Task: estimate the ωB97X-D3(BJ) result for gaseous W(C6H6)2⁺ (doublet, cation of: bis(benzene)tungsten).
Answer: tungsten–carbon distance (centre to ligand) 2.273 Å and C6H6-W-C6H6 angle 180 degrees

Task: estimate the ωB97X-D3(BJ) result for the gas-phase ligand-exchange reaction WF6 + Al(CH3)3 → W(CH3)F5 + Al(CH3)2F.
Answer: d(W–C) of the new bond in the first product 2.11 Å, first-product Mayer bond order for the newly created W–C bond 1.09, Hirshfeld charge of W in the first product 0.93 e, Al-F bond length in the second product (bond formed by the reaction) 1.67 Å, MBO(Al–F) for the new bond in the second product 1.06 and Hirshfeld atomic charge of Al in the second reaction product 0.65 e